Computed values

With PET-OMat-S (machine-learned potential), we obtain for Fe8S4TeSe3 (space group I4mm) (remark: doubtful: it includes the strain energy of another functional's geometry) a ΔH_mix relative to Fe₂SSe (P4mm) and Fe₂STe (P4mm) of -0.737 meV per atom.